First-principles data

Task: estimate the LDA result for a two-dimensional structure of MoSeTe in Pmn2₁, orthorhombic (1-layer slab).
Answer: electron work function 4.59 eV

Task: estimate the r²SCAN result for a VMoN₂(112̄0) slab in P6̄m2, hexagonal (d_slab = 6.9 Å).
Answer: electron work function 3.78 eV